Calculated properties

compound  space group  functional  6d orbital population per Pa atom (occupied states)  Pa 6d-band center vs. VBM (occupied states) [eV]  5f orbital population per Pa atom (occupied states)  Pa 5f-band center vs. VBM (occupied states) [eV]  2p orbital population per O atom (occupied states)  O 2p-band center vs. VBM (occupied states) [eV]
Pa₂O₃Br₄  C2/m, no. 12  r2SCAN+rVV10  1.7  -3.56  1.5  -2.46  4.4  -3.32